At the r2SCAN+rVV10 level, the (10-11) surface of LaHg2 (P6/mmm) shows a work function Φ of 3.42 eV.
At the r2SCAN level, ordered MgSn<sub>0.5</sub>Si<sub>0.5</sub>P<sub>2</sub> (I-4) (temperature: 900, carriers: electrons, doping: 19) shows an electron drift mobility along the second-best axis at T = 900 K from AMSET of 21 cm²/Vs, a ratio of POP to total scattering rate for electrons in the pristine crystal at T = 900 K of 90 %, an intrinsic electron–polar-phonon scattering rate at 900 K of 100.6 per ps, a μ<sub>n</sub> from AMSET at 900 K and 10¹⁹ electrons/cm³ of 19 cm²/Vs, a σ (AMSET, n<sub>e</sub> = 10¹⁹ cm⁻³, T = 900 K) of 31 S/cm and an electron deformation potential of 2.0 eV.
According to r2SCAN, MnVS3 (P21/m) has a net magnetic moment μ of 0.00 μB/atom.
According to r2SCAN+rVV10, Li<sub>5</sub>ReN<sub>4</sub> (Pmmn) has a K<sub>0</sub> of 78 GPa.
At the Boltzmann equation in the hybrid HSE06 level, Ti<sub>3</sub>Sn<sub>7</sub>O<sub>20</sub> (Amm2) (temperature: 300) shows a direction-averaged lattice thermal conductivity κ<sub>lat</sub> at room temperature from the HSE06 phonon BTE of 6.67 W/mK, a HSE06 lattice thermal conductivity along the least conductive direction at room temperature of 5.94 W/mK, an anisotropy factor κ<sub>lat</sub>(max)/κ<sub>lat</sub>(min) at room temperature from the BTE with the HSE06 hybrid functional of 1.21, a mean relative phonon linewidth at room temperature (BTE, HSE06) of 3.25 % and a coherence (tunnelling) conductivity normalised to total κ<sub>L</sub> at room temperature (HSE06 + BTE) of 14.28 %.
At the r2SCAN level, Sc<sub>2</sub>Zr<sub>5</sub>O<sub>13</sub> (R3) shows a computed band gap of 4.31 eV.
At the r2SCAN+U fit to orders, Monte Carlo level, vanadium monoxide (VO) (Pmmn) (transition: Néel) shows a Néel temperature T<sub>N</sub> from a fit to the energies of magnetic orderings of 734 K.
At the r2SCAN level, Cu<sub>2</sub>MgIn<sub>2</sub>S<sub>5</sub>(20-1) surface (Cm) shows a surface energy σ of 0.60 J/m2.
At the r2SCAN, from the Fermi surface level, Y<sub>4</sub>RuIn<sub>3</sub> (Im-3m) shows a directionally averaged Drude plasma energy of 2.94 eV.
At the r2SCAN+DMFT at 600 K with a fixed double counting, paramagnetic, with an assumed rate for phonons level, Ho<sub>3</sub>Fe<sub>4</sub>Ge<sub>4</sub> (Immm) shows a DMFT resistivity at 600 K of 204 uOhm cm.
At the r2SCANh, of the electrons alone, at long wavelengths level, tetragonal strontium stannate (I4/mcm) shows a birefringence Δn of 0.017 and a real part of the refractive index of 1.941.
According to Boltzmann equation in r2SCAN+U, Mg<sub>30</sub>ZnNiO<sub>32</sub> (P4/mmm) has an average frequency-normalised phonon broadening at room temperature at the r2SCAN+U level of 0.8 %.
At the r2SCAN+rVV10 level, the (111) face of thoria (ThO<sub>2</sub>) (Fm-3m) shows a surface energy σ of 1.18 J/m2.
At the r2SCAN level, BiIrS (P213) shows a ρ of 12.15 g/cm³, a formation energy with respect to competing phases of -29 meV atom⁻¹ and a cohesive energy of 4.44 eV atom⁻¹. In experiments on it, the density is 12.41 g/cm³ (pyrite type, 298 K, ordered, X-ray density).
According to r2SCAN, orthorhombic VCrAs₂ (Pmc2₁, orthorhombic) has a formation energy from the elements of -0.53 eV atom⁻¹.
At the r2SCANh level, pyrochlore Lu2Ti2O7 (Fd-3m) shows a formation energy from the elements of -3.64 eV atom⁻¹.
According to r2SCAN, MoFeB (Pnma) has a formation energy from the elements of -0.33 eV atom⁻¹.
At the r2SCAN level, Cs<sub>2</sub>GeTe<sub>3</sub>O<sub>12</sub> (R-3m) shows a K<sub>0</sub> of 137 GPa.
At the HSE06 level, lithium titanium silicate (Li<sub>2</sub>TiSiO<sub>5</sub>) (Pnma) shows a computed band gap of 5.23 eV.
According to r2SCAN+U, Cu<sub>5</sub>Cr<sub>2</sub>O<sub>10</sub> (P-1) has a ρ of 4.80 g/cm³ and a formation energy with respect to competing phases of 71 meV atom⁻¹.
According to r2SCAN, Zr<sub>3</sub>N (R-3c) has an avg. imaginary dielectric constant from band-to-band transitions (800–2500 nm) of 30.1, a spectrally averaged (700–1350 nm) volume-normalised absorption of a small nanosphere in water of 5.0 μm² per μm³ and a spectrally averaged (400–700 nm) volume-normalised absorption of a small nanosphere in water of 15.8 μm² per μm³.
According to a fit to the RPA's screening (on r2SCAN's bands), CaPr<sub>2</sub>BeO<sub>5</sub> (Pna2<sub>1</sub>) has a screening wavenumber of 1.42 Å⁻¹.
At the r2SCANh level, LuGaO<sub>3</sub> (P6<sub>3</sub>cm) shows a net magnetic moment μ of 0.00 μB/atom.
At the r2SCAN level, ordered Hf<sub>0.5</sub>Zr<sub>0.5</sub>N (R-3m) shows an atomic volume of 11.8 Å^3/atom.